(201)-oriented HfZr2 surface (C2/m, no. 12) by r²SCAN -> specific surface energy 2.01 J m-2
(10-13)-oriented PdS2W surface (P63mc, no. 186) by r2SCAN+rVV10 (remark: perhaps lowered by a distortion) -> specific surface energy 1.07 J m-2
SrS2 (I4/mcm), (112) surface by r2SCAN+rVV10 -> specific surface energy 0.71 J m-2
(11-2)-oriented AuCl6In surface (C2, no. 5) by r2SCAN+rVV10 -> specific surface energy 0.16 J m-2
(0001)-oriented CeRe4Zr surface (P-3m1, no. 164) by PBE -> specific surface energy 1.96 J m-2
(10-10)-oriented LiTe2Zr surface (P-3m1, no. 164) by r2SCAN+rVV10 -> specific surface energy 0.62 J m-2
(10-10)-oriented Ni5Th surface (P6/mmm, no. 191) by PBE -> specific surface energy 1.91 J m-2
BaTaO2N (P4/mmm), (201) surface by r2SCAN+rVV10 -> specific surface energy 1.27 J m-2
(331)-oriented half-Heusler MgNiSb surface, nonmagnetic calculation by r²SCAN -> specific surface energy 1.13 J m-2
(110)-oriented ordered Mg0.75Zn0.25O surface (Pm-3m, no. 221) by r²SCAN -> specific surface energy 1.61 J m-2
(0001)-oriented F3La surface (P63/mmc, no. 194) by r²SCAN -> specific surface energy 0.61 J m-2
(130)-oriented AlO3Y surface (Imma, no. 74) by r²SCAN -> specific surface energy 1.78 J m-2
(100)-oriented CaRhSi3 surface (I4mm, no. 107) by r²SCAN -> specific surface energy 1.05 J m-2
half-Heusler LaPtBi (F-43m), (110) surface by PBE -> specific surface energy 0.81 J m-2
BaPd3 (Pm-3m), (210) surface by PBE -> specific surface energy 0.27 J m-2
Hf2Ga3 (Fdd2), (111) surface by r²SCAN -> specific surface energy 1.80 J m-2
(111)-oriented Pt2Rb surface (Fd-3m, no. 227), another termination by PBE -> specific surface energy 0.54 J m-2
(10-14)-oriented Pt3Sr surface (R-3m, no. 166) by r²SCAN -> specific surface energy 1.34 J m-2
orthorhombic Ca2Si (Pnma), (102) surface by r²SCAN -> specific surface energy 0.84 J m-2
(111)-oriented GaIr3 surface (I4/mmm, no. 139) by r²SCAN -> specific surface energy 2.15 J m-2
(210)-oriented B1 PbTe surface by r2SCAN+rVV10 -> specific surface energy 0.43 J m-2
LaPd3B (Pm-3m), (100) surface by r2SCAN+rVV10 (remark: perhaps lowered by a distortion) -> specific surface energy 1.37 J m-2
CsSi2(NH)(NH2)N2 (P21), (001) surface by r2SCAN+rVV10 -> specific surface energy 0.26 J m-2
(101)-oriented Cl4Cs2I2Pd surface (I4/mmm, no. 139), another termination by r2SCAN+rVV10 (remark: may be polar) -> specific surface energy 0.29 J m-2